compound, case, method, remark, ¹⁷O C_Q [MHz]
amorphous In-Ga-Zn oxide (In:Ga:Zn = 1:3:6), "O atom (bonded to 2 Ga and 1 Zn at 1.85 to 2.13 Å), defect-free, quenched sample 5", LAK on r2SCAN geometries, such values missed their lab check; a learned potential made the glass, 4.50